[DFT (r2SCAN)] CuLuEuS3 (Cmcm): net spin moment = 1.2 μ_B/atom
[DFT (r2SCAN)] Ni3Pt (Pmmm): net spin moment = 0.7 μ_B/atom [experiment: Ni0.75Pt0.25 (alloy): saturation moment per atom = 0.44 μB]